First-principles data

According to PBE0-D3(BJ)//ωB97X-D3(BJ), gaseous Sn(OMe)⁻ (triplet, anion of: methoxotin) (remark: the singlet is spin-contaminated, so the true gap is probably about twice this) has a singlet–triplet splitting ΔEST (singlet minus triplet, no ZPE) of 0.21 eV.

At the r²SCAN level, Cl on O's site in amorphous In-Ga-Zn oxide (In:Ga:Zn = 1:3:2) (at an O site originally bonded to Ga at 1.89 Å, Zn at 1.99 Å, Zn at 1.99 Å, Zn at 2.00 Å, Fermi level at the conduction band minimum, against ½Cl2 and ½O2) (remark: a learned potential made the glass; not checked against measurements; one site in one model; includes a lasting rearrangement of the glass) shows a ΔEf (charge +1) of 1.66 eV.

According to scalar-relativistic LDA, a two-atom system of uncharged Cl and Ba in free space (lowest electronic state found, relative to the separate atoms) (remark: not checked against measurements) has an interatomic potential at 2 Å of -1.218 eV and an interatomic potential at 2.2 Å of -3.826 eV.

At the HSE06+rVV10 on r2SCAN+rVV10 geometries level, isolated Zn atom on substrate-free 1H-MoS2 single layer with a through-thickness S divacancy, one S atom missing from each face at the same lateral site (where it lands, in a periodic sheet of 79 atoms) shows an E_HOMO vs. vacuum level on the side with the atom of -5.71 eV and an energy of the lowest unoccupied state referenced to the atom-side vacuum level of -4.40 eV.

According to optB88-vdW//r2SCAN+rVV10, trimethylaluminium adsorbed on a full inhibitor layer of bis(dimethylamino)dimethylsilane (bound by SiMe2(NMe2)2 → SiC6H17N2* + ½ H2; 1.9 per nm²) on bare Ru(0001) (1.57 nm² cell) (remark: not checked against measurements) has an E_ads of the molecule (negative = bound) of -1.08 eV.

At the LDA level, polar orthorhombic (Pca21) Hf0.25Zr0.75O2 with Ba on 6.25% of the cation sites and compensating vacancies on 3.12% of the O sites (stress-free, one quasi-random Zr23Hf7Ba2O62 cell) shows an εr^S (static, mean) of 24.4, an εa at fixed strain (static, long axis) of 21.8, a static relative permittivity εr along the b axis at constant strain of 24.7 and a clamped static relative permittivity along the polar axis c of 26.7.

At the rev-vdW-DF2 with spin-orbit coupling level, a bilayer of MoSSe (S-Mo-Se from the bottom) on MoSSe (Se-Mo-S from the bottom) in AbA CbC stacking (sites lettered from the bottom, anions in capitals) (remark: not checked against measurements) shows a zone-center VBM energy with the top-side vacuum level set to zero of -4.845 eV, a VBM weight on layer 1 from the bottom of 50 %, a VBM weight on layer 2 from the bottom of 50 %, a vacuum-aligned CBM at fractional position 0.55 along Γ→K (top-side vacuum reference) of -3.917 eV, a contribution of layer 1 from the bottom to the conduction band minimum of 50 % and a contribution of layer 2 from the bottom to the conduction band minimum of 50 %.

According to a collision-limit estimate on ωB97M(2)//PBE0-D3(BJ), the gas-phase reaction Ga(allyl) → Ga + allyl (remark: not checked against measurements) has a log10 of the upper-bound first-order rate constant (s⁻¹) in the high-pressure limit at 200 °C of -8.9, a log10 of the upper-bound first-order rate constant (s⁻¹) in the high-pressure limit at 300 °C of -4.5 and a log10 of the upper-bound first-order rate constant (s⁻¹) in the high-pressure limit at 400 °C of -1.5.

At the r2SCAN+rVV10 level, a single Ru adatom on Co(0001) with Pb in a quarter of its top layer (remark: this method missed its lab check on metal adatoms; the adatom is metastable, as it's lower once it enters or rearranges the surface; the added element's arrangement is assumed) shows a ΔE_ads from the free atom (negative = exothermic) of -5.012 eV.

At the HSE06 level, a copper-for-silicon substitution in zinc-blende SiGe (an ordered alloy, charge -2, spin 1/2, about Cs symmetry, nucleus: Ge with 4 Si at 2.40 to 2.41 Å, 3.99 Å from the atom with the most spin, mean of 2 alike) shows a spin density integrated over the atom's Voronoi cell of 0.026 electrons, a PAW-sphere s spin population of the atom of 0.003 electrons, a local p-channel spin population (PAW-sphere projection) of 0.015 electrons and a d-orbital spin population in the atom's PAW sphere of 0.001 electrons.

At the LDA level, (Mg, Sn)-codoped w-AlN with Mg on 4.17% and Sn on 4.17% of cation sites (stress-free, one quasi-random Al44Mg2Sn2N48 cell) (remark: not checked against measurements) shows an a-axis lattice parameter of 3.113 Å and a c-axis lattice parameter of 4.983 Å.

According to TASK, V_O with 2 La replacing 2 adjacent Hf near the a-HfO2/a-InGaZn4O7 interface (0.2 Å into the amorphous HfO2 from interface 1) (remark: one site in one model; shallow levels aren't counted) has a most stable defect charge state with the Fermi energy at the amorphous InGaZn4O7 valence-band edge of 2 e and a q at EF = E_CBM of amorphous InGaZn4O7 of 0.00 e.

According to LAK, bcc Li (r2SCAN structure) has an average carrier speed at the Fermi level of 9.94 ×10⁵ m/s.

At the scalar-relativistic LDA level, a two-atom system of uncharged Mg and Nb in free space (lowest electronic state found, relative to the separate atoms) (remark: not checked against measurements) shows an interatomic potential at 0.5 Å of 990.9 eV, an interatomic potential at 0.6 Å of 548.4 eV, an interatomic potential at 0.7 Å of 324.8 eV, an interatomic potential at 0.8 Å of 207.2 eV, an interatomic potential at 0.9 Å of 139.0 eV and an interatomic potential at 1 Å of 94.76 eV.

At the HSE06 level, one added water molecule (whole or as two hydroxyls) in amorphous In-Zn oxide (In:Zn = 2:1) (at a site beside a void where it rests at charge 0 as two hydroxyls, with O bonded to Zn at 1.99 Å, In at 2.29 Å, In at 2.33 Å, and O bonded to Zn at 1.94 Å, Zn at 2.06 Å, In at 2.37 Å) (remark: a learned potential made the glass; not checked against measurements, and a related check on crystals missed; one site in one model; includes a lasting rearrangement of the glass) shows an energy of the hydroxyl pair with respect to the undissociated molecule of -0.84 eV.

According to ωB97M-V//ωB97X-D3(BJ), the gas-phase dissociative ionization e⁻ + Ni(C2Me2)(CO)3 → Ni(C2Me2)(CO)2 + CO⁺ + 2 e⁻ (C2Me2: 2-butyne) (remark: not checked against measurements) has a thermochemical threshold at 0 K of 14.54 eV.

At the r2SCAN-D4//ωB97X-D3(BJ) level, gaseous MoF(OH) (name: fluoro(hydroxo)molybdenum) (remark: not checked against measurements; a ground state's spin is unsure) shows an EA_ad of 0.90 eV and a VDE (anion) of 1.54 eV.

According to B2GP-PLYP-D3(BJ)//ωB97X-D3(BJ), the gas-phase dissociation SiMe3(dmae) → SiMe3 + dmae (dmae: 2-dimethylaminoethoxo) (remark: not checked against measurements) has a bond strength (BDE, 0 K) of 5.09 eV.

According to optB88-vdW//rev-vdW-DF2, *MoCl4 + *Zn → *MoCl3 + *ZnCl on Mo(110) (remark: the same calculation in rev-vdW-DF2 missed its lab check; only an estimate, as no saddle converged; the top lies below the separated reactants or products) has an energy barrier measured from the isolated adsorbed reactants of 0.73 eV.

At the ωB97M-V/SMD//B3LYP-D4 level, the second transition state in the aqueous cleavage of the Si-N bond of Si(OH)3-N(CH3)2 (a cluster model of SiCN) by HF2⁻ (3 further explicit waters, etchant at 1 mol/L, associative path; at this point: Si-N breaks and H transfer) shows a Wiberg bond order between the central Si and the leaving N of 0.09, a partial charge on the central Si from IAO population analysis of 1.96 e and an intrinsic atomic orbital (IAO) charge of the departing nitrogen of -0.52 e.

At the HSE06 level, a palladium-for-magnesium substitution in rock-salt MgO (in its lowest form at each charge) (remark: the supercell may bias an open shell's anisotropy; not checked against measurements) shows a ΔE^f (q = -1, EF = Ev, hydrostatic, ΔV/V0 = -1.5%) of 165 meV, a ΔE^f (q = -1, EF = Ev, hydrostatic, ΔV/V0 = +1.5%) of -160 meV, a ΔEf at -2% biaxial strain in the (001) plane, lowest-energy defect orientation, q = -1, EF = E_VBM of 75 meV, a ΔEf at +2% biaxial strain in the (001) plane, lowest-energy defect orientation, q = -1, EF = E_VBM of -423 meV, a strain-induced shift in formation energy for the lowest-energy defect orientation, uniaxial stress along [110], -1% strain, q = -1, EF = E_VBM of -5 meV and a strain-induced shift in formation energy for the lowest-energy defect orientation, uniaxial stress along [110], +1% strain, q = -1, EF = E_VBM of -141 meV.

At the r2SCAN with semicore states level, a Ga atom (bonded to 4 O at 1.82 to 1.93 Å) in amorphous 2:1:2 indium-gallium-zinc oxide (defect-free, quenched sample 2) (remark: such values missed their lab check; a learned potential made the glass) shows a ⁷¹Ga NMR quadrupolar coupling parameter C_Q of 21.1 MHz.

At the RPBE//rev-vdW-DF2 level, an adlayer of SiH3 on Si-terminated C49-TiSi2(021) (axes a < c < b) (1.36 nm² cell) (remark: not checked against measurements; the surface itself rearranges) shows a mean energy of formation per adsorbate from SiH4(g) and H2(g) at 8.1 per nm² of 0.26 eV.

According to r²SCAN, an In atom (bonded to 5 O; 3.72 Å from the defect) at an O vacancy holding one H (charge +1; as H on metal; the missing O was bonded to 4 In; nearest metals In at 2.1 Å, In at 2.2 Å, In at 2.3 Å, In at 3.0 Å and Ga at 3.3 Å) in amorphous oxide of In and Ga in the atomic ratio 3:1 (remark: not checked against measurements; a learned potential made the glass; without the cell's charged background, about 0.2 eV higher per unit of positive charge; with the core hole its sign may differ) has an initial-state contribution to the In 1s binding energy shift from the average over In atoms in the defect-free film of 0.42 eV and an initial-state contribution to the In 1s binding energy shift, referenced to the same atom with no defect present of 0.30 eV.